Formula  Symmetry  Case  Functional  Result
Ti$_2$Ge  P$\bar{6}$2m, hexagonal  -  r2SCAN  formation energy from the elements -0.67 eV per atom
ScZrSb  I4/mmm, tetragonal  -  r2SCAN  theoretical VBM–CBM gap 0.00 eV
ordered MgTe$_{0.8}$S$_{0.2}$  I$\bar{4}$, tetragonal  -  HSE06  theoretical smallest direct band-gap energy E$_g$,dir 3.30 eV; theoretical fundamental gap including spin–orbit effects 3.05 eV
cubic ScN  -  (100) face  the study of adsorption in HSE06+D4 (starting from r2SCAN's structures)  E$_{ads}$(O) from HSE06+D4 1.17 eV